Computed values

[r²SCAN] Ti substituting for Al at the Σ3 (112)[1-10] symmetric tilt grain boundary in CsCl-type IrAl, substituting on the most compressed Al site, one solute atom per 0.88 nm² (remark: not checked against measurements): solute segregation energy, referenced to a substitutional site in bulk IrAl (negative values favour segregation) = -0.18 eV